DFT results

Calculations on TaW7 in Im-3m, no. 229 with r²SCAN+rVV10 yield a formation energy of -0.06 eV/atom.
With r²SCAN+rVV10, we obtain for MoTe2O7 in P-1, no. 2 a formation energy of -1.50 eV/atom.
With r²SCAN, we obtain for Ba4Ir3O10 in Cmce, no. 64 a formation energy of -1.97 eV/atom.
With r²SCAN, we obtain for Mo3OS5 in Cm, no. 8 a formation energy of -1.12 eV/atom.
Calculations on IrCuGe2 in Pmc21 with r²SCAN yield a formation energy of -0.11 eV/atom.
Calculations on HoCuZn2O4 in P-3m1, no. 164 with HSE06 yield a formation energy of -2.01 eV/atom.
With r²SCAN, we obtain for CaY2O4 in Fd-3m, no. 227 a formation energy of -3.63 eV/atom.
With r²SCAN, we obtain for Hf2V2O9 in Cmce a formation energy of -3.10 eV/atom.
With r²SCAN+rVV10, we obtain for TiNb3S6 in Pmma a formation energy of -1.46 eV/atom.
Calculations on CdAl2S4 in Pnma with r²SCAN yield a formation energy of -1.13 eV/atom.
Calculations on Ac2Pd5Au in P4/mmm with r²SCAN yield a formation energy of -0.73 eV/atom.
Calculations on B3CN3 in Cc, no. 9 with r²SCAN yield a formation energy of -1.14 eV/atom.
Calculations on BaAg2SiO4 in I222, no. 23 with r²SCAN yield a formation energy of -2.02 eV/atom.
With r²SCAN, we obtain for TiPt12In3 in P4/mmm, no. 123 a formation energy of -0.58 eV/atom.
With r²SCAN, we obtain for M-GdNbO4 a formation energy of -3.41 eV/atom.
Calculations on Zn2Ti3O8 in P63mc with r²SCAN yield a formation energy of -2.78 eV/atom.
With r²SCANh, we obtain for CuPdVO6 in P-421m, no. 113 a formation energy of -1.18 eV/atom.
Calculations on CsNaMoO4 in F-43m, no. 216 with r²SCAN+rVV10 yield a formation energy of -2.18 eV/atom.
Calculations on GaAl2Si2As3 in Pmn21 with r²SCAN yield a formation energy of -0.38 eV/atom.
With r²SCAN+U+rVV10, we obtain for Li4Cr5F30 in P-1, no. 2 a formation energy of -2.46 eV/atom.
Calculations on Ag14In6Ga7IrO28 in P-3, no. 147 with r²SCANh yield a formation energy of -1.24 eV/atom.
Calculations on CsSc3Pt2Sn in I4/mmm, no. 139 with r²SCAN yield a formation energy of -0.89 eV/atom.
With r²SCAN+rVV10, we obtain for NbGa3 in I4/mmm, no. 139 a formation energy of -0.37 eV/atom.
With r²SCAN, we obtain for LuTa2C3 in Immm, no. 71 a formation energy of -0.73 eV/atom.
With PBEsol, we obtain for TiO2 in C2/m, no. 12 a formation energy of -3.10 eV/atom. Measurements on TiO2 (phase not stated) find a formation enthalpy of -912 kJ/mol (rhombic form).
With r²SCAN+rVV10, we obtain for Pr2Ni2Br in P63/mmc, no. 194 a formation energy of -0.85 eV/atom.
Calculations on Zn2Be3Ge2Si3N10 in Pmc21, no. 26 with HSE06 yield a formation energy of -0.84 eV/atom.
With r²SCAN, we obtain for Na2BaCu2Mo3O12 in I41/acd, no. 142 a formation energy of -2.04 eV/atom.
With r²SCAN+U, we obtain for Ba4Mn4(P2NO6)(P2O7)3 in P1, no. 1 a formation energy of -2.70 eV/atom.
Calculations on Sr6WO6F6 in R-3, no. 148 with r²SCAN+rVV10 yield a formation energy of -3.58 eV/atom.
Calculations on Ag6Mo2O9 in R-3m with r²SCAN+U yield a formation energy of -1.00 eV/atom.
Calculations on EuY17Ga5SiO36 in Cm, no. 8 with r²SCAN yield a formation energy of -3.45 eV/atom.